Computed values

Formula & Symmetry & Method & Result \\
\hline
Zn2AlO2N & Cmc21 & r²SCAN & occupation n_2p per N atom 4.8; occupied N 2p band center relative to the valence band maximum -1.76 eV \\
Sr3Ag2Al7 & R-3m & r²SCAN & occupation n_4d per Ag atom 9.8; mean energy of the filled silver 4d states measured from the Fermi level -5.56 eV; occupation n_3p per Al atom 2.5; mean energy of the filled aluminum 3p states measured from the Fermi level -2.66 eV \\
CoInPaS3 & Cmcm & r²SCAN & occupation n_5f per Pa atom 1.7; mean energy of the filled protactinium 5f states measured from the Fermi level -1.85 eV; occupation n_3p per S atom 4.4; mean energy of the filled sulfur 3p states measured from the Fermi level -4.12 eV \\
C9H12N4O & P-1 & r2SCAN+rVV10 & occupation n_2p per C atom 2.7; occupied C 2p band center relative to the valence band maximum -5.32 eV; occupation n_1s per H atom 0.7; occupied H 1s band center relative to the valence band maximum -5.62 eV; occupation n_2p per O atom 4.7; occupied O 2p band center relative to the valence band maximum -3.42 eV \\
C13H16N4O3 & P-1 & r2SCAN+rVV10 & occupation n_2p per N atom 3.6; occupied N 2p band center relative to the valence band maximum -4.64 eV \\
Sr2BiRuO6 & P21/c & r²SCAN & occupation n_2p per O atom 5.1; occupied O 2p band center relative to the valence band maximum -3.03 eV \\
Li3CrPu3S8 & R-3m & r²SCAN & occupation n_3d per Cr atom 4.6; mean energy of the filled chromium 3d states measured from the Fermi level -2.39 eV; occupation n_6d per Pu atom 2.1; occupation n_5f per Pu atom 5.2; mean energy of the filled plutonium 5f states measured from the Fermi level -1.19 eV; occupation n_3p per S atom 4.7 \\
kesterite Cu2ZnGeS4 & - & r²SCAN & occupation n_4p per Ge atom 2.2; occupation n_3p per S atom 4.8; occupied S 3p band center relative to the valence band maximum -4.24 eV \\